We ran CCSD(T)//ωB97X-D3(BJ) on gaseous OEt (name: ethoxyl radical) (remark: not checked against measurements) and found that its vertical detachment energy of the anion is 1.83 eV.
We ran PBE0-D3(BJ)//ωB97X-D3(BJ) on gaseous Ti(NH2)(NMe2) (name: amido(dimethylamido)titanium) (remark: not checked against measurements) and found that its vertical detachment energy of the anion is 0.31 eV.
We ran ωB97M-V//ωB97X-D3(BJ) on gaseous HfCl(OMe)3 (name: chlorotrimethoxohafnium) (remark: not checked against measurements; the ion is at best metastable) and found that its vertical detachment energy of the anion is 1.65 eV.
We ran B2GP-PLYP-D3(BJ)//ωB97X-D3(BJ) on gaseous HfF4(OMe2) (name: (dimethyl ether)tetrafluorohafnium) (remark: not checked against measurements; the ion is at best metastable) and found that its vertical detachment energy of the anion is 1.63 eV.
We ran r²SCAN-D4//ωB97X-D3(BJ) on gaseous ReBr (name: rhenium monobromide) (remark: not checked against measurements) and found that its vertical detachment energy of the anion is 1.67 eV.
We ran CCSD(T)//ωB97X-D3(BJ) on gaseous CH2(SiCl3)2 (name: bis(trichlorosilyl)methane) (remark: not checked against measurements) and found that its vertical detachment energy of the anion is 2.86 eV.
When gaseous ZrI2 (name: zirconium diiodide) is calculated with ωB97M-V//ωB97X-D3(BJ) (remark: not checked against measurements; a ground state's spin is unsure; probably a little low, as the bonds to iodine come out too short), the vertical detachment energy of the anion is 1.74 eV.
We ran r²SCAN-D4//ωB97X-D3(BJ) on gaseous YCl3(SMe2) (name: trichloro(dimethyl sulfide)yttrium) (remark: not checked against measurements; not a one-electron transition, so may not be a spectrum's first strong band) and found that its negative-ion vertical detachment energy (ion made up of loosely held fragments) is 4.54 eV.
We ran B2GP-PLYP-D3(BJ)//ωB97X-D3(BJ) on gaseous Mo(CNMe) (name: (methyl isocyanide)molybdenum) (remark: not checked against measurements; spin-contaminated) and found that its vertical detachment energy of the anion is 0.76 eV.
When gaseous CF2 (name: difluorocarbene) is calculated with PBE0-D3(BJ)//ωB97X-D3(BJ) (remark: not checked against measurements), the vertical detachment energy of the anion is 0.96 eV.
We ran ωB97M-V//ωB97X-D3(BJ) on gaseous Si2H5(NiPr2) (name: (diisopropylamino)disilane) (remark: not checked against measurements; the ion is at best metastable) and found that its vertical detachment energy of the anion is 0.40 eV.
We ran r²SCAN-D4//ωB97X-D3(BJ) on gaseous InMe3(NHMe2) (name: (dimethylamine)trimethylindium) (remark: not checked against measurements; the ion is at best metastable) and found that its negative-ion vertical detachment energy (ion made up of loosely held fragments) is 1.18 eV.